According to GGA-PBE, the (010) surface of ScInN2 (Cmmm) (18.3 Å film) has a CBM depth below vacuum of 3.51 eV.
At the LDA level, a neutral vacant Al site ($\mathrm{Va_{Al}}$) (site 1 of 2) in ordered In$_{0.4}$Al$_{0.6}$P (Cm, No. 8) (30-atom cell) (remark: doubtful: the moment doesn't fit the electron count, so bands are partly filled on this k-mesh) shows a total spin moment per cell of 0.731 μB and a largest atomic spin magnetic moment of 0.179 μB.
According to MACE-MPA-0 (machine-learned potential), AgCuGeSe3 (Cm) has a compression modulus of 49 GPa.
According to PBE+D4, the (11-20) surface of Al2PAs (P3m1) (9.8 Å film) has a computed minimum direct band gap of 1.827 eV.
According to HSE06@PBE, ordered LiIn$_{0.5}$Al$_{0.5}$Se$_2$ (I-4, No. 82) has a computed largest gap near E$_F$ of 3.110 eV and a computed HOMO-LUMO gap of 3.110 eV.
At the PET-OMat-S (machine-learned potential) level, CaLaIn2 (I4/mmm) shows an enthalpy of formation of -0.52 eV atom⁻¹.
At the GGA-PBE level, Sn on the Hf site ($\mathrm{Sn_{Hf}}$) (next to 6 C) in Hf$_2$ZrC$_2$N (P3m1, No. 156) (under +2.4% of biaxial strain in the (0001) plane, 12.5% Sn) shows an electronic DOS in a window of about ±0.4 eV centered on the Fermi energy of 0.195 states/eV per atom.
At the r²SCAN level, the (100) surface plane of In$_2$Al$_2$S$_5$O (C2, No. 5) (13.6 Å film) shows an ionization potential of 5.90 eV.